First-principles data

At the DFT (PBE) level, AsCu4Sb [P4mm] shows an average DOS within approximately ±0.4 eV of the Fermi level of 0.316 states/eV per atom.
According to DFT-LDA, In_Sn in CGe3Si3Sn [Pmm2] (site fraction 1/4) has an average DOS within approximately ±0.4 eV of the Fermi level of 0.148 states/eV per atom.
At the optB88-vdW level, Co4Fe8Ni3Pd [Pmm2] shows an average DOS within approximately ±0.4 eV of the Fermi level of 1.170 states/eV per atom, a spin polarisation in the vicinity of the Fermi level of -21.14 % and a maximum atom-resolved spin moment of 2.639 μB.
According to r2SCAN+D3(BJ), NbPdS6Ta [Cm] has an average DOS within approximately ±0.4 eV of the Fermi level of 0.109 states/eV per atom.
At the DFT (PBEsol) level, C_N (next to 2 Hf and 4 Ti) in HfN2Ti [Pmmm] (+0.5% equibiaxial strain in (100) ∥ cubic {110}, replacing 1 in every 16) shows an average DOS within approximately ±0.4 eV of the Fermi level of 0.382 states/eV per atom.
According to DFT-LDA, V_Li^{0} (site 1 of 2) in Sm-type lithium (supercell size: 48 atoms) has an average DOS within approximately ±0.4 eV of the Fermi level of 0.474 states/eV per atom.
At the DFT-LDA level, P_Si (next to 1 Ge and 3 Si) in CGeSi2 [R3m] (site fraction 1/14) shows an average DOS within approximately ±0.4 eV of the Fermi level of 0.163 states/eV per atom.
According to rev-vdW-DF2, Br_Se (next to 2 Sn and 1 V) in Se4SnV [P2/m] (dopant: Br, 6.25%) (remark: doubtful: the cells may differ in a second way, such as a distortion that only some of them made, so their differences needn't come from the stated change) has an average DOS within approximately ±0.4 eV of the Fermi level of 0.494 states/eV per atom, a spin polarisation in the vicinity of the Fermi level of 11.54 %, a net spin magnetization integrated over the cell of 0.793 μB and a maximum atom-resolved spin moment of 0.884 μB.
At the DFT (PBEsol) level, Si_Ge in Ge2MgY2 [P4/mbm] (dopant: Si, 25%) shows an average DOS within approximately ±0.4 eV of the Fermi level of 0.325 states/eV per atom.
According to DFT (PBEsol), CoCuHf2 [P4/mmm] has an average DOS within approximately ±0.4 eV of the Fermi level of 0.873 states/eV per atom.
According to DFT (PBE), As_Si (next to 4 Pd, 2 Pt and 2 Si) in PdPtSi2 [Pmc2_1] (+2.4% biaxial strain in the (010) plane (indexed on the ordered cell), 12.5% As doping) has an average DOS within approximately ±0.4 eV of the Fermi level of 0.314 states/eV per atom.
At the r2SCAN meta-GGA level, Mo6S8Sb [R-3] (remark: doubtful) shows an average DOS within approximately ±0.4 eV of the Fermi level of 0.356 states/eV per atom.
According to DFT-LDA, P_Ge in germanium-I (site fraction 1/32) has an average DOS within approximately ±0.4 eV of the Fermi level of 0.121 states/eV per atom.
According to DFT (PBEsol), Fe_Ti in N3TiZr2 [P-3m1] (site fraction 1/4) has an average DOS within approximately ±0.4 eV of the Fermi level of 0.358 states/eV per atom, a spin polarisation in the vicinity of the Fermi level of -6.97 %, a net spin magnetization integrated over the cell of 3.431 μB and a maximum atom-resolved spin moment of 3.089 μB.
At the DFT (PBEsol) level, P_O in BaO3Re [Pm-3m] (site fraction 1/24) (remark: doubtful) shows an average DOS within approximately ±0.4 eV of the Fermi level of 0.540 states/eV per atom.
According to r2SCAN meta-GGA, Bi substituting for Ge in ThGeSe [I4/mmm] (1 in 10) has an average DOS within approximately ±0.4 eV of the Fermi level of 0.222 states/eV per atom.
According to DFT (PBEsol), AgCdSb [F-43m] has an average DOS within approximately ±0.4 eV of the Fermi level of 0.328 states/eV per atom.
At the DFT (PBE) level, Ag6ZnSi [Pmm2] shows an average DOS within approximately ±0.4 eV of the Fermi level of 0.280 states/eV per atom.
At the DFT (PBE) level, V_Al^{0} (site 2 of 3) in Al6NbTi [Cmmm] (supercell size: 48 atoms) shows an average DOS within approximately ±0.4 eV of the Fermi level of 0.423 states/eV per atom.
At the r2SCAN meta-GGA level, Sn_Sb in A15 SbTa3 (site fraction 1/8) shows an average DOS within approximately ±0.4 eV of the Fermi level of 0.450 states/eV per atom.
At the DFT-LDA level, Al_Hg in HgMg2 [Pnma] (site fraction 1/8) shows an average DOS within approximately ±0.4 eV of the Fermi level of 0.335 states/eV per atom.
At the DFT (PBE) level, AgTi2 [I4/mmm] shows an average DOS within approximately ±0.4 eV of the Fermi level of 0.791 states/eV per atom.
According to rev-vdW-DF2, Sn_Hf (site 2 of 2) in Hf2Se8TaZr [P2/m] (site fraction 1/4) has an average DOS within approximately ±0.4 eV of the Fermi level of 0.277 states/eV per atom.
At the DFT-LDA level, GeSi2Sn [P3m1] shows an average DOS within approximately ±0.4 eV of the Fermi level of 0.067 states/eV per atom and a mixing energy relative to SnSi3 and SnGe3 in the P3m1 structure of 16.64 meV/atom.
At the DFT (PBEsol) level, V_Co^{0} in CoNiSi4 [R-3m] (supercell size: 24 atoms) shows an average DOS within approximately ±0.4 eV of the Fermi level of 0.250 states/eV per atom.
According to DFT-LDA, Be_Cu in AsCuMg [P4/nmm] (site fraction 1/8) has an average DOS within approximately ±0.4 eV of the Fermi level of 0.146 states/eV per atom.
At the DFT (PBEsol) level, Mg2Sc [P6_3/mmc] shows an average DOS within approximately ±0.4 eV of the Fermi level of 1.063 states/eV per atom.
According to PW91, Bi_Ge in tetragonal molybdenum digermanide (site fraction 1/18) has an average DOS within approximately ±0.4 eV of the Fermi level of 0.297 states/eV per atom.
At the vdW-DF-C09 level, V_Ba^{0} (site 2 of 2) in Ba3HfNb2O9 [P4/mmm] (supercell size: 30 atoms) (remark: doubtful: the average over energy may be far from the value at the Fermi level itself, and can even change the other way) shows an average DOS within approximately ±0.4 eV of the Fermi level of 0.168 states/eV per atom.
According to PBE+D3(BJ), Pd_Ta^{0} in PdS6Ta2 [C2/m] (supercell size: 27 atoms) has an average DOS within approximately ±0.4 eV of the Fermi level of 0.203 states/eV per atom.
At the DFT (PBEsol) level, Sn substituting for Ge (site 2 of 2) in Hf6Ni16Ge7 [Fm-3m] (1 in 7) shows an average DOS within approximately ±0.4 eV of the Fermi level of 0.603 states/eV per atom.
At the DFT (PBEsol) level, Ga_Zn (next to 6 Ge, 4 Ti and 2 Zn) in Ge3Ti2Zn3 [C2/m] (site fraction 1/9) shows an average DOS within approximately ±0.4 eV of the Fermi level of 0.361 states/eV per atom.